Simulation summary

r²SCAN gives tetragonal In8Au (I4/mmm, No. 139) a computed Eg of 0.00 eV.